{"formula": "Bi₃SeCl₇", "sg": "P3m1, No. 156", "xc": "r2SCAN shifted to the HSE06 gap + SOC", "n(E ⊥ c) at 589 nm": 2.58, "index of refraction for c-polarized light (589 nm)": 2.41}
{"formula": "Al₂InCsBr₈", "sg": "R3̄, No. 148", "xc": "r2SCAN+rVV10 shifted to the HSE06 gap", "n(E ⊥ c) at 589 nm": 1.88, "index of refraction for c-polarized light (589 nm)": 1.87}
{"formula": "AgAl5Te8", "sg": "C2", "xc": "r2SCAN+rVV10 shifted to the HSE06 gap", "refractive index (589 nm, 7° from c)": 3.02, "refractive index nearly perpendicular to (100) at a wavelength of 589 nm": 3.04, "real part of the refractive index for E ∥ b at 589 nm": 3.11}
{"formula": "InRuKH₆", "sg": "P312, No. 149", "xc": "r2SCAN shifted to the HSE06 gap", "n(E ⊥ c) at 589 nm": 2.20, "index of refraction for c-polarized light (589 nm)": 1.89}
{"formula": "PaRbGeO₅", "sg": "C2/c, No. 15", "xc": "r2SCAN shifted to the HSE06 gap", "real part of the refractive index at 589 nm with the electric field 14° off the a axis": 1.79, "real part of the refractive index for E ∥ b at 589 nm": 1.82, "refractive index (589 nm, 11° from c)": 1.85}
{"formula": "TaRbOI₄", "sg": "C2, No. 5", "xc": "r2SCAN+rVV10 shifted to the HSE06 gap", "real part of the refractive index for E ∥ b at 589 nm": 2.32, "refractive index approximately perpendicular to (001) at a wavelength of 589 nm": 2.75, "real part of the refractive index at 589 nm with the electric field 3° off the a axis": 3.16}
{"formula": "cesium bismuth molybdate (CsBiMo₂O₈)", "sg": "P3̄, No. 147", "xc": "r2SCAN shifted to the HSE06 gap + SOC", "n(E ⊥ c) at 589 nm": 1.96, "index of refraction for c-polarized light (589 nm)": 1.95}
{"formula": "LiB₆C", "sg": "Amm2, No. 38", "xc": "r2SCAN shifted to the HSE06 gap", "refractive index for 589 nm light polarised parallel to the a-axis": 2.97, "real part of the refractive index for E ∥ b at 589 nm": 2.55, "index of refraction for c-polarized light (589 nm)": 2.65}